Computed values

AM05 run on beta-sodium aluminate, (010) surface plane, 3.5 Å film finished: IP = 5.2 eV
r2SCAN run on ReMoO6 [P4mm, No. 99], tantalum on the molybdenum site, 1 in 4 finished: ΔE_sub = -2.8 eV
PBEsol+D3(BJ) run on PbCa2F6 [P-3m1, No. 164], (10-10) surface plane, 13.7 Å film (remark: doubtful: it includes the strain energy of another functional's geometry) finished: surface energy = 1.0 J/m²
PBE run on L12 FePd3 [Pm-3m, No. 221], (111) surface plane, 9.0 Å film finished: vacuum work function = 5.0 eV